Simulation summary

Compound	Symmetry	System	Theory	Surface energy [J/m^2]
ordered MgTe0.2Se0.6S0.2	R3m, #160	(10-14) slab	r2SCAN+rVV10	0.66